Simulation summary

Calculations on the (101) surface of Li6S2Se (I4/mmm) (15.8 Å film) with DFT (LDA) yield a valence band maximum below the vacuum level of 5.2 eV.
With DFT (LDA), we obtain for a two-dimensional structure of AgAuCl4 a valence band maximum below the vacuum level of 6.9 eV.
Calculations on a Ca2LaSbO6(001) slab (No. 14) (4.1 Å film) with PBEsol+D3 yield a valence band maximum below the vacuum level of 3.4 eV.
Calculations on a LaSbP2(010) slab (No. 8) (11.9 Å film) with DFT-HSE06 yield a valence band maximum below the vacuum level of 4.6 eV.
With PBEsol+U, we obtain for a scheelite-type ScVO4(001) slab (No. 88) (10.5 Å film) a valence band maximum below the vacuum level of 7.7 eV.
Calculations on an AlSiO3(10-10) slab (No. 162) (8.2 Å film) with DFT-r2SCAN yield a valence band maximum below the vacuum level of 6.1 eV.
With DFT-PBEsol, we obtain for the (11-20) surface of KRhSe2 (R-3m) (7.7 Å film) a valence band maximum below the vacuum level of 3.7 eV.
With DFT-PBEsol, we obtain for a CsSnS3(110) slab (No. 2) (7.2 Å film) a valence band maximum below the vacuum level of 5.1 eV.
Calculations on an ordered GaP0.2As0.4Sb0.4(100) slab (No. 119) (8.2 Å film) with DFT-r2SCAN yield a valence band maximum below the vacuum level of 4.9 eV.
With mTASK, we obtain for the (11-20) surface of Hf2CN4 (P-3m1) (5.3 Å film) a valence band maximum below the vacuum level of 4.6 eV.
With vdW-DF2, we obtain for an In2GaAs2Sb(100) slab (No. 119) (4.3 Å film) a valence band maximum below the vacuum level of 4.9 eV.
Calculations on an In2AlP3(110) slab (No. 36) (8.0 Å film) with DFT (LDA) yield a valence band maximum below the vacuum level of 5.7 eV.
Calculations on a MgPb3S3Se(010) slab (No. 8) (4.1 Å film) with TASK yield a valence band maximum below the vacuum level of 5.2 eV.
With DFT-r2SCAN, we obtain for a (110)-oriented film of Au4Si (about 8 Å thick, with Ag for the outermost Au) a valence band maximum below the vacuum level of 3.8 eV.
With DFT-r2SCAN, we obtain for the (11-20) surface of MgTiN2 (R-3m) (10.5 Å film) a valence band maximum below the vacuum level of 4.2 eV.
Calculations on a Ca2CdAsBi(100) slab (No. 36) (4.5 Å film) with DFT-HSE06 yield a valence band maximum below the vacuum level of 4.0 eV.